First-principles data

Task: estimate the rev-vdW-DF2 result for BePb4SSe4 (I4mm, no. 107) (at a pressure of 4.5 GPa).
Answer: relative volume change -8.699 %